[r2SCAN+U] La2FeAlO6 (P21/c): calculated minimum direct band gap = 2.75 eV
[r2SCANh] CuZn2GaSe4 (Pmn21): calculated minimum direct band gap = 1.83 eV, density = 5.41 g/cm^3, decomposition energy (negative if stable) = 7 meV/atom
[HSE06] CaCuTeI (P3m1): calculated minimum direct band gap = 2.49 eV
[HSE06] RbK2AuSi4 (Pmmn): calculated minimum direct band gap = 1.52 eV